Calculated properties

We ran r2SCAN + transition-state theory with a kT/h prefactor on oxygen vacancy near the a-Al2O3/a-InGa3Zn2O8 interface (2.0 Å into the amorphous Al2O3 from interface 1, total charge +2, reaction: H in the O vacancy + H on a nearby anion → the vacancy + H2) (remark: one path at one site in one model; not checked against measurements) and found that its log10 of the zero-point-corrected forward rate per second (at 125 °C) is -5.9, its log10 of the zero-point-corrected forward rate per second (at 400 °C) is 2.0, its log10 of the zero-point-corrected reverse rate per second (at 125 °C) is 6.3 and its log10 of the zero-point-corrected reverse rate per second (at 400 °C) is 9.2. When a Si dangling bond (backed by three Si) near the interface of HfO2/SiO2 on Si(001) (0.6 Å into the Si from interface 4, the lower (001) face of Si against SiO2, total charge 0, reaction: Si• + H2O → Si-OH + H) is calculated with r2SCAN + transition-state theory with a kT/h prefactor (remark: one path at one site in one model; the released atom ends up bonded, not free; not checked against measurements), the log10 of the zero-point-corrected forward rate per second (at 125 °C) is 1.5, the log10 of the zero-point-corrected forward rate per second (at 400 °C) is 6.4, the log10 of the zero-point-corrected reverse rate per second (at 125 °C) is 2.7 and the log10 of the zero-point-corrected reverse rate per second (at 400 °C) is 7.1. When an N dangling bond (backed by two Si) near the interface of Si3N4 on the polar faces of Al0.25Ga0.75N (3.3 Å into the amorphous Si3N4 from interface 2, the N face, (000-1), of Al0.25Ga0.75N against Si3N4, total charge +1, reaction: N-H + H on an anion → bare N + H2) is calculated with r2SCAN + transition-state theory with a kT/h prefactor (remark: one path at one site in one model; a lower spin state wasn't relaxed; not checked against measurements), the log10 of the zero-point-corrected forward rate per second (at 125 °C) is -47.7 and the log10 of the zero-point-corrected forward rate per second (at 400 °C) is -22.7. We ran RPBE + transition-state theory with a kT/h prefactor on dangling bond on a silicon atom with two Si and one O nearest neighbors, in the vicinity of the SiO2/Si(001) interface (1.2 Å into the Si from interface 1, total charge 0, reaction: Si• + H2 → Si-H + H) (remark: one path at one site in one model; the released atom ends up bonded, not free; the same calculation in HSE06 missed its lab check) and found that its log10 of the zero-point-corrected forward rate per second (at 125 °C) is 3.3, its log10 of the zero-point-corrected forward rate per second (at 400 °C) is 7.4, its log10 of the zero-point-corrected reverse rate per second (at 125 °C) is 1.0 and its log10 of the zero-point-corrected reverse rate per second (at 400 °C) is 6.1. When a C dangling bond (three Si back bonds) near the interface of SiO2 with the polar faces of 4H-SiC (0.8 Å into the 4H-SiC from interface 2, the C face, (000-1), of 4H-SiC against SiO2, total charge 0, reaction: C• + NH3 → C-NH2 + H) is calculated with r2SCAN + transition-state theory with a kT/h prefactor (remark: one path at one site in one model; not checked against measurements), the log10 of the zero-point-corrected forward rate per second (at 125 °C) is -25.9, the log10 of the zero-point-corrected forward rate per second (at 400 °C) is -9.8, the log10 of the zero-point-corrected reverse rate per second (at 125 °C) is 1.3 and the log10 of the zero-point-corrected reverse rate per second (at 400 °C) is 6.3. When oxygen vacancy near the a-SiO2/a-InGaZnO4 interface (model 2) (1.8 Å into the amorphous SiO2 from interface 1, total charge 0, reaction: Si-Si + NH3 → Si-NH2 + H-Si) is calculated with RPBE + transition-state theory with a kT/h prefactor (remark: one path at one site in one model; may include a change elsewhere in the stack; more than one step, with one saddle converged; not checked against measurements), the log10 of the zero-point-corrected forward rate per second (at 125 °C) is 7.0, the log10 of the zero-point-corrected forward rate per second (at 400 °C) is 9.7, the log10 of the zero-point-corrected reverse rate per second (at 125 °C) is -9.3 and the log10 of the zero-point-corrected reverse rate per second (at 400 °C) is 0.0. When a Si dangling bond (backed by one Ge, one O and one Si) near the interface of HfO2/SiO2 on Si0.75Ge0.25(001) strained to Si (0.6 Å into the Si0.75Ge0.25 from interface 1, the upper (001) face of Si0.75Ge0.25 against SiO2, total charge 0, reaction: Si-H + H2O → Si-OH + H2) is calculated with HSE06 + transition-state theory with a kT/h prefactor (remark: one path at one site in one model; the molecule starts bonded to another atom; not checked against measurements), the log10 of the zero-point-corrected forward rate per second (at 125 °C) is -29.9 and the log10 of the zero-point-corrected forward rate per second (at 400 °C) is -12.2. We ran HISS + transition-state theory with a kT/h prefactor on an O vacancy near the interface of amorphous HfO2 on amorphous In3GaZn2O8 (2.0 Å into the amorphous HfO2 from interface 1, total charge +2, reaction: H in the O vacancy + H on a nearby anion → the vacancy + H2) (remark: one path at one site in one model; not checked against measurements) and found that its log10 of the zero-point-corrected forward rate per second (at 125 °C) is 8.3, its log10 of the zero-point-corrected forward rate per second (at 400 °C) is 10.4, its log10 of the zero-point-corrected reverse rate per second (at 125 °C) is 10.1 and its log10 of the zero-point-corrected reverse rate per second (at 400 °C) is 11.5.